Computed values

Calculations on the (1 0 2) orthorhombic Zr$_{3}$ScC$_{3}$O surface [Amm2, orthorhombic] (slab: large) with r2SCAN meta-GGA yield a meta-GGA (r2SCAN) adsorption energy for *H of -0.36 eV.
With r2SCAN+rVV10, we obtain for trigonal Bi$_{3}$SbTe$_{2}$ [P$\bar{3}$m1, trigonal] a bulk elastic modulus of 35 GPa.
With HSE06 hybrid DFT, we obtain for Cu2ZnSiSe4 [Pc] a calculated direct gap E$_{g}$^dir of 2.07 eV and a calculated electronic band gap E$_{g}$ with SOC included of 1.98 eV. Experimentally, it has a band gap of 2.22 eV (wurtz-kesterite, direct).
Calculations on 2H-AgCoO2 [P63/mmc] with r2SCAN+rVV10 yield a total magnetic moment per atom of 0.00 μB per atom.
Calculations on interstitial H in BeCdGe2As4 [I-4] with a hydrogen-like model (on r2SCAN's band mass) (remark: a hydrogen-like estimate) yield a donor CTL below the CB minimum of 0.01 eV and a deepest defect level measured from the nearest band edge of 0.01 eV.
Calculations on the (103) surface of Lu2IrIn [P4/mmm] with r2SCAN meta-GGA yield a surface energy σ of 1.19 J m⁻².
Calculations on tetragonal AgFe [P4/mmm, tetragonal] with r2SCAN meta-GGA yield a G-modulus of 48 GPa and a modulus of elasticity of 128 GPa.
With r2SCAN meta-GGA, we obtain for monoclinic Pd$_{5}$Si$_{2}$ [C2/c, monoclinic] a bulk elastic modulus of 166 GPa.